Simulation summary

1. D4-ordered silver antimony ditelluride: r2SCAN+rVV10 rigidity modulus 22 GPa, Young's modulus (Y) 59 GPa
2. Pb2CuF6 in I4/mmm: r2SCAN meta-GGA volume 13.5 Å³/atom
3. Sr2Fe3O6I in Fmm2: r2SCAN meta-GGA calculated bandgap 2.59 eV
4. Li3Ga2 in R-3m: r2SCAN meta-GGA crystal density 3.57 g/cc, decomposition energy ΔE_d (compound minus competing phases) -5 meV atom⁻¹, crystal binding energy relative to isolated atoms 2.44 eV atom⁻¹, electronic DOS g(E_F) 0.18 per eV per atom
5. KMnSn in P4/nmm: DFT (PBE) ΔH_f 0.09 eV atom⁻¹
6. manganous iodide (MnI2) in Pnnm: r2SCAN+U maximum altermagnetic splitting ΔE_max 0.30 eV, average altermagnetic (AM) splitting of opposite-spin bands 0.045 eV, E(lowest non-altermagnetic order) − E(lowest altermagnetic order) 9.1 meV per magnetic atom
7. SrSi6N8 in Imm2: r2SCAN meta-GGA crystal density 3.47 g/cc, crystal binding energy relative to isolated atoms 5.84 eV atom⁻¹
8. Ni2BeH in I-4m2: DFT (PBE) volume 8.0 Å³/atom
9. thiospinel nickel cobalt sulphide: DFT (PBE) ΔH_f -0.48 eV atom⁻¹
10. VCrB3 in Cmcm, spin polarization neglected: r2SCAN meta-GGA rigidity modulus 250 GPa, Young's modulus (Y) 589 GPa
11. Lu2Sc3Pd5Bi5 in I-4m2: r2SCAN+rVV10 net magnetic moment μ 0.00 Bohr magnetons per atom
12. Al3BO6 in Pmn2_1: r2SCAN+U calculated E_g (direct) 6.68 eV
13. GaAlSiO4 in P63: DFT (PBE) net magnetic moment μ 0.00 Bohr magnetons per atom
14. RbPt2S3 in R-3m: DFT (PBE) volume 25.4 Å³/atom
15. ZrNiBe2 in R-3m: r2SCAN meta-GGA crystal density 5.75 g/cc, decomposition energy ΔE_d (compound minus competing phases) 60 meV atom⁻¹, crystal binding energy relative to isolated atoms 4.80 eV atom⁻¹, electronic DOS g(E_F) 0.49 per eV per atom
16. Sc2TiCo2 in I4/mmm: DFT (PBEsol) (remark: the magnetic order is undecided) net magnetic moment μ 0.00 Bohr magnetons per atom
17. EuPtN in P4_2/mmc: DFT (PBEsol) PBEsol bandgap without the f bands for the valence state in the Hubbard-I approximation 0.0 eV
18. NaSrGa2Sn2 in P63/mmc, no spin: r2SCAN meta-GGA ΔH_f -0.40 eV atom⁻¹
19. KTlF4 in P2/c: HSE06 hybrid DFT calculated E_g (direct) 4.29 eV
20. ScTa3Ir2Pt2 in Pmmm: DFT (PBE) ΔH_f -0.64 eV atom⁻¹
21. CuC2S2 in C2/m: r2SCAN+rVV10 crystal density 3.44 g/cc, decomposition energy ΔE_d (compound minus competing phases) 171 meV atom⁻¹, crystal binding energy relative to isolated atoms 5.10 eV atom⁻¹, electronic DOS g(E_F) 0.37 per eV per atom
22. RbCu2Cl3 in Cmcm: HSE06 hybrid DFT calculated bandgap 3.73 eV
23. Na2SnS3 in P2_1: r2SCAN meta-GGA crystal density 3.07 g/cc, crystal binding energy relative to isolated atoms 3.34 eV atom⁻¹; vs lab value: Na2SnS3 (α (low-temperature), monoclinic, C2/c): density = 3.39 g/cm³ (experimental density)
24. Mn3CN in I4mm: r2SCAN meta-GGA ΔH_f -0.27 eV atom⁻¹
25. H3Br4O2Cl in P1: HSE06+D3 ΔH_f -0.44 eV atom⁻¹
26. Al2Ta4O13 in C2/m: DFT (PBE) volume 12.9 Å³/atom
27. LuSBr in Pmmn: r2SCAN meta-GGA crystal density 5.41 g/cc, decomposition energy ΔE_d (compound minus competing phases) -18 meV atom⁻¹, crystal binding energy relative to isolated atoms 5.11 eV atom⁻¹; vs lab value: density = 5.67 g/cm³ (FeOCl type, X-ray density)
28. AgCuB2S4 in I-4: HSE06 hybrid DFT calculated E_g (direct) 3.07 eV
29. LiNi2MnO4 in P1: PBE+U crystal density 5.27 g/cc
30. Pd4In in I4/m: r2SCAN meta-GGA rigidity modulus 49 GPa, Young's modulus (Y) 133 GPa
31. YbNiGa2 in Cmcm: r2SCAN meta-GGA ΔH_f -0.60 eV atom⁻¹
32. LiCoCrF6 in P4_2nm: r2SCAN+U calculated E_g (direct) 3.70 eV